Simulation summary

* PbSn2Ti3Zr3 (P-62m, No. 189): optB88-vdW (remark: doubtful: it includes the strain energy of another functional's geometry) enthalpy of formation -0.29 eV atom⁻¹
* Mo2Re2S3Te5 (P3m1), at 1 GPa: r²SCAN+rVV10 net spin moment 0.11 μ_B/atom
* Cu3V (Pmmn, No. 59): r²SCAN volume 11.9 Å³/atom
* W3S2Se2Te2 (P3m1), at 1.5 GPa: r²SCAN+D3(BJ) volume 21.0 Å³/atom
* Nb2NiS4Se2 (C2/m, No. 12), +2.4% [001]/[010] shear strain: r²SCAN+D3(BJ) DOS near E_F (about ±0.2 eV) 0.175 states/eV per atom, strain energy E_s 0.812 meV/atom, stress in shear 0.548 GPa
* Mg2ZnO3 (P-3m1): SCAN (remark: doubtful: it includes the strain energy of another functional's geometry) enthalpy of formation -2.57 eV atom⁻¹
* Mn2STe (I-42d, No. 122): HSE06 (remark: not the ground state) largest atomic spin magnetic moment 4.568 μ_B
* AlB2-type TaB2 (P6/mmm, No. 191), [0001] axis strained uniaxially by -1%: GGA-PBEsol DOS near E_F (about ±0.2 eV) 0.316 states/eV per atom, ⟨v_F⟩ 9.047 10⁵ m/s, strain energy E_s 1.108 meV/atom, uniaxial stress σ (positive in tension) -3.762 GPa
* CCl3F3Si (C2/m, No. 12): rVV10 harmonic mean of the directional hole effective masses 2.445 m_e
* Sc3BP4 (R3m): GGA-PBEsol enthalpy of formation -0.46 eV atom⁻¹
* RhSbS (Pmn21), +1.5% uniaxial strain along [100], other dimensions held: r²SCAN avg. NN distance r_NN 2.466 Å, minimum distance from Sb to its nearest neighbors 2.528 Å, largest Sb–ligand distance in the first coordination shell 2.579 Å
* Sn4SSe2Te (R3m, No. 160), fixed Ge4SSe2Te cell: LDA DOS near E_F (about ±0.2 eV) 0.098 states/eV per atom